{"formula": "Fe3Co2Ni", "sg": "P4/mmm", "case": "double counting: fixed, bands: pbesol, kelvin: 600", "xc": "PBEsol+DMFT at 600 K with a fixed double counting, paramagnetic", "paramagnet's gap by DMFT [eV]": 0.0, "paramagnet's largest lasting local moment along one axis by DMFT [μB]": 2.42, "largest instantaneous local moment along one axis by DMFT [μB]": 2.68}
{"formula": "Ca₂Hf₅O₁₂", "sg": "P1̄", "xc": "r²SCAN", "calculated band gap [eV]": 4.86}
{"formula": "Cs₂KOsO₆", "sg": "Fmm2", "xc": "r²SCAN", "formation energy [eV per atom]": -1.45}
{"formula": "Cs₂MoO₃(O₂)", "sg": "P1", "xc": "r²SCAN", "formation energy [eV per atom]": -1.90}